With r2SCAN, we obtain for Cu3NbRu3Ta (P4mm, no. 99) a volume of 14.0 Å³/atom.
Calculations on Ruddlesden-Popper Ba2ZrO4 (I4/mmm) (at 9 GPa) with B3LYP yield a calculated smallest direct gap of 5.220 eV.
With PBEsol, we obtain for Br4Li2Mg (Cmmm, no. 65) (sheared by +0.75% between the [100] and [001] axes) a lowest optical phonon at the zone centre (negative if imaginary) of 69.78 cm⁻¹.
With PET-MAD-S 1.6 (machine-learned potential), we obtain for Cs2F4KTl (Cm, no. 8) a bulk modulus of 20 GPa.